crystal	space group	theory	remark	CBM effective mass [mₑ]
Pb3SnSe2Te2	Cm, No. 8	TM	doubtful	0.20
MgCd2Cl6 (magnesium cadmium chloride)	C2/m, No. 12	rVV10	-	0.38
Li5AgO4 (lithium silver oxide)	C2/m, No. 12	PBEsol+U+D3(BJ)	-	0.96
Ba2Sr2SnS5	Cm	SCAN	doubtful	0.28
SiBiTe3	P-31m, No. 162	vdW-DF-C09	-	0.18
Re2STe3	P-1	HSE06+D3	-	1.05
LiCrSe2 (lithium chromium selenide)	R-3m, No. 166	PBEsol+U+SOC	-	0.78
GaS2 (gallium sulfide)	P-1, No. 2	rVV10	doubtful: it relaxed to a cell whose proportions differ from the given one's by over 8%	0.37
Ga2Al3P2Sb3	Cm, No. 8	PBEsol	doubtful: the gap is so narrow that the bands may be inverted	0.18
Ba3MoWO9 (barium molybdenum tungsten oxide)	R3c, No. 161	PBEsol	-	3.28
Na3CrSiCO7	P21/m	r2SCAN	-	3.15
Zn4CdS4Se	I-4, No. 82	PBEsol	-	0.14